First-principles data

We ran DFT (r2SCAN) on an In atom (bonded to 7 O at 2.08 to 2.62 Å) in amorphous In-Ga oxide (In:Ga = 1:2) (defect-free, quenched sample 7) (remark: such values missed their lab check, which had only other elements; a learned potential made the glass) and found that its ¹¹⁵In C_Q is -261 MHz and its EFG asymmetry parameter η is 0.33.